Calculated properties

Within unimolecular rate theory on PBE0-D3(BJ), gaseous CHCCHCO (partial pressure 10 Pa in 100 Pa of N₂) (remark: the same calculation in ωB97M-V missed its lab check on main-group rates; faster routes may be missing; the fastest channel needs a change of spin, so may be far slower) is found to have an upper bound on the total one-step unimolecular decomposition rate constant, as log10(k/s⁻¹), at 100 °C of -16.4, an upper bound on the total one-step unimolecular decomposition rate constant, as log10(k/s⁻¹), at 200 °C of -9.9, an upper bound on the total one-step unimolecular decomposition rate constant, as log10(k/s⁻¹), at 300 °C of -5.8, an upper bound on the total one-step unimolecular decomposition rate constant, as log10(k/s⁻¹), at 400 °C of -3.0 and a lower bound on the temperature at which the total one-step unimolecular decomposition rate reaches 0.01 s⁻¹ of 445 °C. gaseous MoOBr4 (partial pressure 10 Pa in 100 Pa of N₂) was studied in unimolecular rate theory on ωB97M-V//PBE0-D3(BJ) (remark: this method missed its lab check on main-group rates; unsure, as CCSD(T) disagrees), where its upper bound on the total one-step unimolecular decomposition rate constant, as log10(k/s⁻¹), at 100 °C equals 0.8, its upper bound on the total one-step unimolecular decomposition rate constant, as log10(k/s⁻¹), at 200 °C equals 3.0, its upper bound on the total one-step unimolecular decomposition rate constant, as log10(k/s⁻¹), at 300 °C equals 4.3 and its upper bound on the total one-step unimolecular decomposition rate constant, as log10(k/s⁻¹), at 400 °C equals 5.0. Within unimolecular rate theory on CCSD(T)//PBE0-D3(BJ), gaseous BH2OC(CF3)(CHC(CF3)(O)) (partial pressure 10 Pa in 100 Pa of N₂) (remark: the same calculation in ωB97M-V missed its lab check on main-group rates; faster routes may be missing) is found to have an upper bound on the total one-step unimolecular decomposition rate constant, as log10(k/s⁻¹), at 100 °C of -9.7, an upper bound on the total one-step unimolecular decomposition rate constant, as log10(k/s⁻¹), at 200 °C of -4.3, an upper bound on the total one-step unimolecular decomposition rate constant, as log10(k/s⁻¹), at 300 °C of -0.7, an upper bound on the total one-step unimolecular decomposition rate constant, as log10(k/s⁻¹), at 400 °C of 1.8 and a lower bound on the temperature at which the total one-step unimolecular decomposition rate reaches 0.01 s⁻¹ of 260 °C. Within unimolecular rate theory on PBE0-D3(BJ), gaseous Ru(CH2CHCHCH2)(CO)3 (10 Pa in 100 Pa of N2) (remark: the same calculation in ωB97M-V missed its lab check on main-group rates) is found to have an upper bound on the total one-step unimolecular decomposition rate constant, as log10(k/s⁻¹), at 100 °C of -6.5, an upper bound on the total one-step unimolecular decomposition rate constant, as log10(k/s⁻¹), at 200 °C of -1.2, an upper bound on the total one-step unimolecular decomposition rate constant, as log10(k/s⁻¹), at 300 °C of 2.2, an upper bound on the total one-step unimolecular decomposition rate constant, as log10(k/s⁻¹), at 400 °C of 4.4 and a lower bound on the temperature at which the total one-step unimolecular decomposition rate reaches 0.01 s⁻¹ of 180 °C. Within unimolecular rate theory on r2SCAN-D4//PBE0-D3(BJ), gaseous AlF3 (partial pressure 10 Pa in 100 Pa of N₂) (remark: the same calculation in ωB97M-V missed its lab check on main-group rates) is found to have an upper bound on the total one-step unimolecular decomposition rate constant, as log10(k/s⁻¹), at 100 °C of -73.2, an upper bound on the total one-step unimolecular decomposition rate constant, as log10(k/s⁻¹), at 200 °C of -54.9, an upper bound on the total one-step unimolecular decomposition rate constant, as log10(k/s⁻¹), at 300 °C of -43.1 and an upper bound on the total one-step unimolecular decomposition rate constant, as log10(k/s⁻¹), at 400 °C of -34.8. gaseous RuO2 (10 Pa in 100 Pa of N2) was studied in unimolecular rate theory on CCSD(T)//PBE0-D3(BJ) (remark: the same calculation in ωB97M-V missed its lab check on main-group rates; the fastest channel needs a change of spin, so may be far slower; a large T1 diagnostic; spin-orbit coupling is treated only roughly), where its upper bound on the total one-step unimolecular decomposition rate constant, as log10(k/s⁻¹), at 100 °C equals -64.1, its upper bound on the total one-step unimolecular decomposition rate constant, as log10(k/s⁻¹), at 200 °C equals -48.5, its upper bound on the total one-step unimolecular decomposition rate constant, as log10(k/s⁻¹), at 300 °C equals -38.4 and its upper bound on the total one-step unimolecular decomposition rate constant, as log10(k/s⁻¹), at 400 °C equals -31.3. gaseous SiBr3Cl (partial pressure 10 Pa in 100 Pa of N₂) was studied in unimolecular rate theory on r2SCAN-D4//PBE0-D3(BJ) (remark: the same calculation in ωB97M-V missed its lab check on main-group rates), where its upper bound on the total one-step unimolecular decomposition rate constant, as log10(k/s⁻¹), at 100 °C equals -32.8, its upper bound on the total one-step unimolecular decomposition rate constant, as log10(k/s⁻¹), at 200 °C equals -22.7, its upper bound on the total one-step unimolecular decomposition rate constant, as log10(k/s⁻¹), at 300 °C equals -16.3 and its upper bound on the total one-step unimolecular decomposition rate constant, as log10(k/s⁻¹), at 400 °C equals -11.9. Within unimolecular rate theory on CCSD(T)//PBE0-D3(BJ), gaseous IrF6 (10 Pa in 100 Pa of N2) (remark: the same calculation in ωB97M-V missed its lab check on main-group rates) is found to have an upper bound on the total one-step unimolecular decomposition rate constant, as log10(k/s⁻¹), at 100 °C of -22.0, an upper bound on the total one-step unimolecular decomposition rate constant, as log10(k/s⁻¹), at 200 °C of -13.4, an upper bound on the total one-step unimolecular decomposition rate constant, as log10(k/s⁻¹), at 300 °C of -8.0, an upper bound on the total one-step unimolecular decomposition rate constant, as log10(k/s⁻¹), at 400 °C of -4.5 and a lower bound on the temperature at which the total one-step unimolecular decomposition rate reaches 0.01 s⁻¹ of 505 °C.